Simulation summary

decomposition of adsorbed CH3OH to adsorbed CH3 and adsorbed OH on Ru(0001) with 5.9 preadsorbed Cl atoms per nm², in-plane cell area 1.02 nm²; RPBE//rev-vdW-DF2; Ea from the adsorbed reactant: 2.21 eV; activation energy of the reverse reaction from the separately adsorbed products: 2.07 eV; transition-state energy referenced to the vapor-phase reactant: 2.05 eV; ΔETS relative to the clean surface (gas-phase reference for both): 0.35 eV